{"compound": "GeSi₃O₈", "space_group": "P3", "system": "uniaxial [0001] strain of -1.6%", "method": "rigid-ion Morse (force field)", "volume [Å³ per atom]": 17.5}
{"compound": "SrMgH4", "space_group": "Cmc21", "system": "at 4 GPa", "method": "SevenNet-l3i5 (machine-learned potential)", "volume [Å³ per atom]": 11.5}